Calculated properties

We ran DFT-r2SCAN on an O atom (bonded to 2 In, 1 Ga and 1 Zn; 3.77 Å from the defect) at an O vacancy (charge +2; the missing O was bonded to 1 In, 1 Ga and 1 Zn; nearest metals Ga at 1.7 Å, Zn at 2.4 Å, In at 2.9 Å, Zn at 3.1 Å and In at 3.6 Å) in amorphous phase of InGaZnO4 (270 K/ps quench) (remark: not checked against measurements; a learned potential made the glass; the structure isn't a minimum in HSE06; without the cell's charged background, about 0.2 eV higher per unit of positive charge; with the core hole its sign may differ) and found that its initial-state chemical shift of the O 1s binding energy from its mean in the defect-free film is 0.09 eV and its initial-state chemical shift of the O 1s XPS binding energy from the same atom's defect-free value is 0.01 eV.